First-principles data

Ho5V2O12 [C2/m, monoclinic] / r2SCAN+rVV10 / cell volume per atom: 12.4 Å^3/atom
BaSrZnWO6 [F-43m, cubic] / TASK / calculated TASK band gap indirectness (E_dir − Eg): 0.27 eV
BaMg11Hg [C2/m, monoclinic] / r2SCAN+rVV10 / shear modulus: 26 GPa / elastic modulus (E): 62 GPa
Nb2Ru5Si3 [R-3m, rhombohedral] / r2SCAN / magnetization M: 0.00 μ_B/atom
MnPt6Cu [Fm-3m], (111) surface / r2SCAN (remark: on the Pt3Cu side of (111), C next to Pt, H to Cu and Pt) / final-state energy for CH4 dissociation onto adjacent sites (r2SCAN): 0.16 eV
NaAu4In2 [I4/mmm, tetragonal] / r2SCAN / shear modulus: 17 GPa / elastic modulus (E): 49 GPa
Ca3C3Cl2 [Cmcm, orthorhombic], (1 3 0)-oriented surface / r2SCAN+rVV10 / γ_surf: 0.69 J/m2
half-Heusler TiPtGe [F-43m, cubic], (1 0 0)-oriented surface / RPBE (remark: on (100), next to Pt) / activation barrier Ea for dissociating gaseous CH4 on the surface, calculated with the RPBE functional: 1.071 eV / ETS for CH4 dissociation in RPBE: 1.07 eV / dissociative chemisorption energy of CH4 with fragments on neighbouring sites at the RPBE level: 0.49 eV